DFT results

Within HSE06, a Si dangling bond (backed by three N) with P in place of the Si near the interface of Si3N4 on the polar faces of Al0.25Ga0.75N (1.0 Å into the amorphous Si3N4 from interface 2, the N face, (000-1), of Al0.25Ga0.75N against Si3N4) (remark: one site in one model; a metastable level; the defect moves or rebonds away from this site; this method missed its lab check) is found to have a thermodynamic charge transition level ε(+2/+1) referenced to the Al0.25Ga0.75N valence band maximum of 2.07 eV. an Al vacancy near the interface of SiO2 on the polar faces of Al0.25Ga0.75N (5.8 Å deep in Al0.25Ga0.75N, measured from interface 1 (metal-polar (0001) face of Al0.25Ga0.75N against SiO2), 4 N neighbours) was studied in TASK (remark: one site in one model; a metastable level in HSE06; the defect moves or rebonds away from this site; not converged with the cell's size; an unsure charge correction; the same calculation in HSE06 missed its lab check), where its thermodynamic charge transition level ε(+3/+2) referenced to the Al0.25Ga0.75N valence band maximum equals 0.81 eV.